We ran r2SCAN on rhombohedral Cu6 Ti3 Zr4 [No. 166] and found that its formation energy is -0.12 eV per atom.
When trirutile NiTa2O6 is calculated with r2SCAN+U, the formation energy is -2.79 eV per atom.
Experiment gives Ni2O3 (phase not stated) a formation enthalpy of -489.5 kJ/mol. We ran r2SCAN on Ni2O3 [R-3c] and found that its formation energy is -0.88 eV per atom.
When tetragonal F4 Fe1 [No. 139] is calculated with r2SCAN+U, the formation energy is -2.06 eV per atom.
We ran r2SCAN on triclinic Ba1 C6 Cd1 Cu2 N6 [No. 1] and found that its formation energy is 0.08 eV per atom.
When tetragonal F2 O2 Pd1 Sr2 [No. 139] is calculated with r2SCAN, the formation energy is -2.84 eV per atom.
When rosiaite (PbSb2O6) is calculated with HSE06, the formation energy is -1.40 eV per atom.
We ran r2SCAN on cubic La1 Li1 Mg2 [No. 225] (spin polarization neglected) and found that its formation energy is -0.03 eV per atom.